We ran HISS on V_C near the nitrided SiO₂/4H-SiC interface on the polar faces (6.4 Å into the 4H-SiC from interface 1, the Si face, (0001), of 4H-SiC against nitrided SiO2, at a site bonded to 4 Si) (remark: one site in one model; shallow levels aren't counted) and found that its most stable defect charge state at the valence-band edge of 4H-SiC is 2 e and its stable defect charge in the n-type limit (E_F = E_CBM) of 4H-SiC is -2 e.